First-principles data

r2SCAN meta-GGA predicts that SnHgCuAgTe₄ [I4̄] (+1.5% uniaxial strain along [100]) has a mean atomic volume of 32.1 Å³ per atom.

DFT (PBEsol) predicts that InBiSi2O7 [C2] has an onset of the high-absorption region (α ≥ 10/μm) of 4.107 eV, a reflectivity at 589 nm of 12.46 %, a refractive index at 589 nm of 2.091, an extinction coefficient k at 589 nm of 0.000, a refractive index at 193 nm of 2.093 and an extinction coefficient k at 193 nm of 1.041.

DFT (PBEsol) gives Hg₃Zn₄Se₃Te₄ [R3m] an E_form of -0.31 eV/atom.

LAK predicts that Ni₃Ti [P6₃/mmc] has a density of electronic states g(E) within roughly 0.2 eV on either side of the Fermi level of 0.295 states/eV per atom.

DFT (PBEsol) predicts that Sn₂Cr₅V [P4̄m2] has an E_form of 0.14 eV/atom.

DFT-LDA gives NiLiNa₂H₆ [Fm3̄m] a density of electronic states g(E) within roughly 0.2 eV on either side of the Fermi level of 0.250 states/eV per atom.

DFT (PBEsol) predicts that AuNi₆Ir [P4/mmm] (on the lattice of IrNi6Cu) has a density of electronic states g(E) within roughly 0.2 eV on either side of the Fermi level of 1.606 states/eV per atom, a spin polarisation of the electronic states near the Fermi level of -14.54 % and a largest atomic spin magnetic moment of 0.361 Bohr magnetons.

r2SCAN+D3(BJ) predicts that C₆H₁₁NO₂ [P1̄] (+1% uniaxial strain along [010]) (remark: doubtful: a label or description may not fit the structure that was computed) has an avg. transverse strain εT of -0.255 %.